[r2SCAN] BaCa₂Pt₉ (space group R3̄m, rhombohedral): mean Bader charge (Ba) = 1.32 e, mean Bader charge (Ca) = 1.44 e, mean Bader charge (Pt) = -0.47 e
[r2SCAN] ScCoGa5 (space group P4/mmm): mean Bader charge (Sc) = 1.43 e, mean Bader charge (Co) = -0.59 e, mean Bader charge (Ga) = -0.17 e
[r²SCAN+rVV10] Y6As2Te3Se (space group C2/m): mean Bader charge (Y) = 1.70 e, mean Bader charge (As) = -2.07 e, mean Bader charge (Te) = -1.46 e, mean Bader charge (Se) = -1.69 e
[r2SCAN] AgAuSe₂ (space group P2₁/c, monoclinic): mean Bader charge (Ag) = 0.35 e, mean Bader charge (Au) = 0.16 e, mean Bader charge (Se) = -0.26 e
[r2SCAN] ordered Rb₀.₂₅K₀.₇₅NO₃ (space group R32, rhombohedral): mean Bader charge (Rb) = 0.91 e, mean Bader charge (K) = 0.91 e, mean Bader charge (N) = 0.89 e, mean Bader charge (O) = -0.60 e
[r2SCAN] Nb₂WMo₆ (space group C2/m, monoclinic): mean Bader charge (Nb) = 0.64 e, mean Bader charge (W) = -0.38 e, mean Bader charge (Mo) = -0.15 e
[r2SCAN] Hf₄C₃S (space group P6₃/mmc, hexagonal): mean Bader charge (Hf) = 1.96 e, mean Bader charge (C) = -2.15 e, mean Bader charge (S) = -1.39 e
[r2SCAN] Sc6GeSe2S3 (space group C2/m): mean Bader charge (Sc) = 1.62 e, mean Bader charge (Ge) = -1.94 e, mean Bader charge (Se) = -1.45 e, mean Bader charge (S) = -1.62 e
[r²SCAN+rVV10] C₂H₁₂Cl₄N₄O₂OsS₂ (space group P4̄, tetragonal): mean Bader charge (Cl) = -0.57 e
[r2SCAN] CaPt₃Ga₆ (space group P2₁/m, monoclinic): mean Bader charge (Ca) = 1.42 e, mean Bader charge (Pt) = -1.37 e, mean Bader charge (Ga) = 0.45 e
[r²SCAN+rVV10] La₆AgSe₅ (space group C2/m, monoclinic): mean Bader charge (Ag) = -1.61 e, mean Bader charge (La) = 1.53 e, mean Bader charge (Se) = -1.51 e
[r²SCAN+U] ZnCoMnF₆ (space group P3̄1c, trigonal): mean Bader charge (Zn) = 1.52 e, mean Bader charge (Co) = 1.54 e, mean Bader charge (Mn) = 1.68 e, mean Bader charge (F) = -0.79 e
[r2SCAN] SrIr2Al2 (space group P4/nmm): mean Bader charge (Sr) = 1.40 e, mean Bader charge (Ir) = -2.60 e, mean Bader charge (Al) = 1.90 e
[r²SCAN+U] Sr₂Cu₂CoO₇ (space group P1, triclinic): mean Bader charge (Sr) = 1.62 e, mean Bader charge (Cu) = 1.30 e, mean Bader charge (Co) = 1.60 e, mean Bader charge (O) = -1.06 e
[r²SCAN+U] K2Sr2NpO6 (space group C2/m): mean Bader charge (K) = 0.84 e, mean Bader charge (Sr) = 1.58 e, mean Bader charge (Np) = 2.74 e, mean Bader charge (O) = -1.26 e
[r2SCAN] CaPt3P (space group P4/nmm): mean Bader charge (Ca) = 1.47 e, mean Bader charge (Pt) = -0.51 e, mean Bader charge (P) = 0.05 e
[r²SCAN+rVV10] Fr2KTaPo4 (space group I-42m): mean Bader charge (Fr) = 0.74 e, mean Bader charge (K) = 0.80 e, mean Bader charge (Ta) = 1.31 e, mean Bader charge (Po) = -0.90 e
[r2SCAN] Ca2AgWO6 (space group P21/c): mean Bader charge (Ag) = 1.01 e, mean Bader charge (Ca) = 1.62 e, mean Bader charge (W) = 3.10 e, mean Bader charge (O) = -1.22 e
[r2SCAN] HfFePt₂ (space group I4/mmm, tetragonal): mean Bader charge (Hf) = 1.82 e, mean Bader charge (Fe) = 0.39 e, mean Bader charge (Pt) = -1.10 e
[r2SCAN] K₃SrAm₂O₆ (space group C2/m, monoclinic): mean Bader charge (K) = 0.81 e, mean Bader charge (Sr) = 1.55 e, mean Bader charge (Am) = 2.10 e, mean Bader charge (O) = -1.36 e
[r²SCAN+U] Na₃Sr₂UO₆ (space group C2/m, monoclinic): mean Bader charge (Na) = 0.87 e, mean Bader charge (Sr) = 1.55 e, mean Bader charge (U) = 2.69 e, mean Bader charge (O) = -1.40 e
[r2SCAN] Gd₃NbO₇ (space group P1̄, triclinic): mean Bader charge (Gd) = 2.17 e, mean Bader charge (Nb) = 2.90 e, mean Bader charge (O) = -1.34 e
[r2SCAN] CrNi₂B₄ (space group Immm, orthorhombic): mean Bader charge (Cr) = 1.15 e, mean Bader charge (Ni) = 0.26 e, mean Bader charge (B) = -0.42 e
[r2SCAN] Mn₅Rh₃ (space group Cmmm, orthorhombic): mean Bader charge (Mn) = 0.58 e, mean Bader charge (Rh) = -0.96 e
[r²SCAN+rVV10] Cs2SnAs (space group Pbcm): mean Bader charge (Cs) = 0.68 e, mean Bader charge (Sn) = -0.13 e, mean Bader charge (As) = -1.23 e
[r²SCAN+rVV10] RbCdRuBr₆ (space group C2, monoclinic): mean Bader charge (Rb) = 0.86 e, mean Bader charge (Cd) = 1.07 e, mean Bader charge (Ru) = 0.97 e, mean Bader charge (Br) = -0.48 e
[r2SCAN] Ti₃NbAl₃ (space group P6₃/m, hexagonal): mean Bader charge (Ti) = 0.63 e, mean Bader charge (Nb) = -0.49 e, mean Bader charge (Al) = -0.46 e
[r²SCAN+rVV10] NaNb₂PS₁₀ (space group C2/c, monoclinic): mean Bader charge (Na) = 0.88 e, mean Bader charge (Nb) = 1.71 e, mean Bader charge (P) = 1.68 e, mean Bader charge (S) = -0.60 e
[r2SCAN] Na₃Li₃MgCl₈ (space group R3̄m, rhombohedral): mean Bader charge (Na) = 0.88 e, mean Bader charge (Li) = 0.92 e, mean Bader charge (Mg) = 1.74 e, mean Bader charge (Cl) = -0.89 e
[r2SCAN] Ni₇GaGe₂ (space group I4/mmm, tetragonal): mean Bader charge (Ni) = -0.08 e, mean Bader charge (Ga) = 0.41 e, mean Bader charge (Ge) = 0.09 e
[r2SCAN] Ni₆Ge₂H (space group Fm3̄m, cubic): mean Bader charge (Ni) = -0.02 e, mean Bader charge (Ge) = 0.18 e, mean Bader charge (H) = -0.25 e
[r²SCAN+rVV10] C₁₁H₁₁NO₂ (space group P2₁, monoclinic): mean Bader charge (C) = 0.25 e, mean Bader charge (H) = 0.10 e, mean Bader charge (O) = -1.24 e, mean Bader charge (N) = -1.35 e